We ran scalar-relativistic MP2 on an isolated neutral B–Na atom pair (lowest electronic state found, relative to the separated-atom limit) (remark: not checked against measurements) and found that its interaction potential at an internuclear distance of 0.25 Å is 885.0 eV, its interaction potential at an internuclear distance of 0.3 Å is 628.1 eV, its interaction potential at an internuclear distance of 0.35 Å is 456.2 eV, its interaction potential at an internuclear distance of 0.4 Å is 332.5 eV, its interaction potential at an internuclear distance of 0.45 Å is 243.6 eV and its interaction potential at an internuclear distance of 0.5 Å is 180.0 eV.

When an isolated neutral Ga–Rh atom pair (lowest electronic state found, relative to the separated-atom limit) is calculated with scalar-relativistic r2SCAN (remark: not checked against measurements), the interaction potential at an internuclear distance of 0.7 Å is 623.8 eV, the interaction potential at an internuclear distance of 0.8 Å is 375.0 eV, the interaction potential at an internuclear distance of 0.9 Å is 233.7 eV, the interaction potential at an internuclear distance of 1 Å is 147.1 eV, the interaction potential at an internuclear distance of 1.1 Å is 92.56 eV and the interaction potential at an internuclear distance of 1.2 Å is 57.44 eV.

We ran scalar-relativistic Hartree-Fock on an isolated neutral Mo–Hg atom pair (lowest electronic state found, relative to the separated-atom limit) (remark: not checked against measurements) and found that its interaction potential at an internuclear distance of 0.9 Å is 443.5 eV, its interaction potential at an internuclear distance of 1 Å is 276.9 eV, its interaction potential at an internuclear distance of 1.1 Å is 178.0 eV, its interaction potential at an internuclear distance of 1.2 Å is 117.6 eV, its interaction potential at an internuclear distance of 1.3 Å is 79.76 eV and its interaction potential at an internuclear distance of 1.4 Å is 55.51 eV.

When an isolated neutral Fe–I atom pair (lowest electronic state found, relative to the separated-atom limit) is calculated with scalar-relativistic ωB97M-V (remark: not checked against measurements), the interaction potential at an internuclear distance of 2.2 Å is -2.126 eV.

We ran scalar-relativistic r2SCAN on an isolated neutral Sb–Cs atom pair (lowest electronic state found, relative to the separated-atom limit) (remark: not checked against measurements) and found that its interaction potential at an internuclear distance of 0.35 Å is 10021.0 eV, its interaction potential at an internuclear distance of 0.4 Å is 7023.3 eV, its interaction potential at an internuclear distance of 0.45 Å is 5043.9 eV, its interaction potential at an internuclear distance of 0.5 Å is 3721.1 eV, its interaction potential at an internuclear distance of 0.6 Å is 2074.4 eV and its interaction potential at an internuclear distance of 0.7 Å is 1239.3 eV.

When an isolated neutral Be–Au atom pair (lowest electronic state found, relative to the separated-atom limit) is calculated with scalar-relativistic r2SCAN (remark: not checked against measurements), the interaction potential at an internuclear distance of 0.15 Å is 9145.3 eV, the interaction potential at an internuclear distance of 0.2 Å is 5057.3 eV, the interaction potential at an internuclear distance of 0.25 Å is 3108.7 eV, the interaction potential at an internuclear distance of 0.3 Å is 2047.6 eV, the interaction potential at an internuclear distance of 0.35 Å is 1398.2 eV and the interaction potential at an internuclear distance of 0.4 Å is 978.3 eV.

We ran scalar-relativistic ωB97M-V on an isolated neutral Te–Re atom pair (lowest electronic state found, relative to the separated-atom limit) (remark: not checked against measurements; lacks spin-orbit coupling, which matters here) and found that its interaction potential at an internuclear distance of 1.1 Å is 199.9 eV, its interaction potential at an internuclear distance of 1.2 Å is 131.0 eV, its interaction potential at an internuclear distance of 1.3 Å is 86.80 eV, its interaction potential at an internuclear distance of 1.4 Å is 57.35 eV, its interaction potential at an internuclear distance of 1.5 Å is 37.26 eV and its interaction potential at an internuclear distance of 1.6 Å is 23.40 eV.

We ran scalar-relativistic MP2 on an isolated neutral Hg–Pb atom pair (lowest electronic state found, relative to the separated-atom limit) (remark: not checked against measurements; lacks spin-orbit coupling, which matters here) and found that its interaction potential at an internuclear distance of 2 Å is 4.978 eV, its interaction potential at an internuclear distance of 2.2 Å is 1.564 eV, its interaction potential at an internuclear distance of 2.4 Å is 0.185 eV, its interaction potential at an internuclear distance of 2.6 Å is -0.322 eV and its interaction potential at an internuclear distance of 2.8 Å is -0.461 eV.